Calculated properties

| crystal | system | method | remark | nearest-neighbor distance from adsorbate Mo to surface Mo [Å] | shortest N–Mo bond length between adsorbate and surface [Å] | maximum Mo-N bond length within the adsorbate [Å] | maximum C-N bond length within the adsorbate [Å] |
|---|---|---|---|---|---|---|---|
| Mo(N(CH3)2)4 adsorbed on Mo(321) precovered with 7.2 C per nm² | 1.67 nm² cell | rev-vdW-DF2 | the surface itself rearranges; an adsorbed state may be short-lived | 2.56 | 2.09 | 2.31 | 1.48 |